First-principles data

| compound | space group | theory | theoretical band gap [eV] |
|---|---|---|---|
| CuAgC8As6 | Cm | GAM | 0.00 |